Simulation summary

YAG (Y3Al5O12) (Ia-3d), Cl on O's site
functional: r²SCAN
remark: this charge state isn't settled
distance from the Cl atom to its nearest neighbour, Al (charge 0): 2.15 Å
displacement of the Cl atom from the lattice site (charge 0): 0.21 Å